{"formula": "YUO4", "sg": "R-3m, #166", "xc": "r2SCAN meta-GGA", "atomic volume [Å³/atom]": 12.8}
{"formula": "Pd4ZnAs", "sg": "Pnma, #62", "xc": "r2SCAN meta-GGA", "modulus of rigidity [GPa]": 29, "Young's modulus of elasticity [GPa]": 83}
{"formula": "Na2Pd9Hg", "sg": "P4/mmm", "case": "(110) surface", "xc": "r2SCAN meta-GGA", "work function Φ [eV]": 4.12}
{"formula": "Fe6BAs2", "sg": "P-62m, #189", "xc": "r2SCAN meta-GGA", "enthalpy of formation [eV/atom]": -0.07}
{"formula": "Mn4V2O9", "sg": "P-3c1, #165", "xc": "r2SCAN+U", "net magnetic moment μ [μB/atom]": 0.00}
{"formula": "orthorhombic MgB12C2", "xc": "HSE06 hybrid DFT", "theoretical direct band gap [eV]": 3.11}
{"formula": "MgSc5Nb6O24", "sg": "P-1, #2", "xc": "r2SCAN meta-GGA", "remark": "the magnetic order is undecided", "maximum atomic magnetic moment μ_max [μ_B]": 0.73, "magnetization [T]": 0.03, "energy gain of the FM state over the most stable alternative spin configuration [meV per magnetic atom]": 0.0}
{"formula": "PoO(TeO3)", "sg": "Pca21, #29", "xc": "r2SCAN+rVV10", "density [g/cm^3]": 7.39, "formation energy ΔEcp relative to the most competing phases [meV atom⁻¹]": 20, "E_coh per atom [eV/atom]": 3.85}
{"formula": "K2Ba3Hf2O5ClF5", "sg": "P4mm, #99", "xc": "r2SCAN+rVV10", "atomic volume [Å³/atom]": 17.2}
{"formula": "Ag16PdTa14WO48", "sg": "R-3, #148", "xc": "r2SCANh", "enthalpy of formation [eV/atom]": -2.09}
{"formula": "Mn3Rh4PdAgIn3", "sg": "P4/nmm, #129", "xc": "r2SCAN meta-GGA", "density [g/cm^3]": 9.89, "formation energy ΔEcp relative to the most competing phases [meV atom⁻¹]": 8, "E_coh per atom [eV/atom]": 4.26, "DOS at the Fermi level [per eV per atom]": 0.25}
{"formula": "PaIrSn", "sg": "F-43m, #216", "xc": "r2SCAN meta-GGA", "net magnetic moment μ [μB/atom]": 0.00}